According to r²SCAN+rVV10, the 99Ru Mössbauer spectrum of Y6RuSb2 [P-62m] has an isomer shift at Ru nuclei with respect to a metallic Ru absorber of 0.17 mm/s and a ηQ(Ru) of 0.06.